LAK predicts that Ba3HfTi2O9 in Pmm2 (-0.8% (001) biaxial strain) has a mean electron effective mass of 0.95 m_e.

GGA-PBE gives LiAuO in I4/mmm a mean electron effective mass of 0.55 m_e.

GGA-PBEsol predicts that ScLuIn2O6 in I-42m has a mean electron effective mass of 0.35 m_e.

LDA (VWN) predicts that Mg3PbF8 in Pm-3m has a mean electron effective mass of 0.77 m_e.

LDA predicts that InGa3S4 in P3m1 has a mean electron effective mass of 0.16 m_e.

PBE+U gives Pb2CuO2Br in R-3m a mean electron effective mass of 0.56 m_e.

vdW-DF-cx predicts that CaGa2Si2O8 in P-3c1 has a mean electron effective mass of 0.45 m_e.

GGA-PBEsol gives Pb5SSe2Te2 in R3m (+1.2% (0001) biaxial strain) a mean electron effective mass of 0.12 m_e.